gas-phase DI channel e⁻ + MoBr(CO) → 2e⁻ + Mo(CO)⁺ + Br by B2GP-PLYP-D3(BJ)//ωB97X-D3(BJ) (remark: not checked against measurements) -> thermochemical threshold energy at 0 K 10.54 eV
gas-phase ion-pair formation e⁻ + Ta(NtBu)H3 → TaH3⁻ + NtBu⁺ (rearranged) + e⁻ by B2GP-PLYP-D3(BJ)//ωB97X-D3(BJ) (remark: not checked against measurements) -> thermochemical threshold energy at 0 K 12.24 eV
F atom elimination from LuOF upon gas-phase electron capture to leave the LuO⁻ anion by CCSD(T)//ωB97X-D3(BJ) (remark: not checked against measurements) -> thermochemical threshold energy at 0 K 4.05 eV
dissociation of an isolated Hf(O)H molecule into HfH and O⁻ upon capture of a free electron by ωB97M-V//ωB97X-D3(BJ) (remark: not checked against measurements) -> thermochemical threshold energy at 0 K 6.14 eV